DFT-LDA run on Zn₂Ni₃Ti [#164], (10-10) surface, 10.6 Å film finished: work function = 4.10 eV